1. Al on Hf's site in a stack of monoclinic HfO2(001) between TiN(111) electrodes, 7.5 Å from the electrode's outer plane at interface 2, in the monoclinic HfO2, at a site bonded to 7 O, 6.3×10¹³ per cm²: r2SCAN (remark: one site in one model; not checked against measurements) formation enthalpy at the electrode's Fermi energy, relative to fcc Al and hcp Hf metals 1.76 eV
2. Nb replacing Al in amorphous Al₂O₃ between ruthenium (0001) electrodes, N = 10.5×10¹³ cm⁻², 2.1 Å from the electrode's outermost plane at interface 1, site with 3 O and 2 Ru bonds: PBEsol (remark: one site in one model; not checked against measurements) formation energy at the electrode's Fermi level (against bcc Nb and fcc Al) 1.51 eV
3. Mg replacing Hf in amorphous HfO₂ between ruthenium (0001) electrodes, N = 10.5×10¹³ cm⁻², 2.9 Å from the electrode's outermost plane at interface 1, site with 5 O and 3 Ru bonds: HSE06 (remark: one site in one model; includes a wider rearrangement of the stack; run without spin; a hybrid's energy for a metal is a doubtful reference; not checked against measurements) formation enthalpy at the electrode's Fermi level, hcp magnesium and hcp hafnium references 2.21 eV
4. O site occupied by Cl in a stack of amorphous ZrO₂ between two TiN(001) contacts with an extra 5.2 O per nm², N = 8.6×10¹³ cm⁻², 2.1 Å from the electrode's outermost plane at interface 1, site with 1 Ti and 2 Zr bonds: PBEsol (remark: one site in one model; includes a wider rearrangement of the stack; not checked against measurements) formation energy at the metal gate Fermi level, chemical potentials from Cl₂ and O₂ molecules 2.92 eV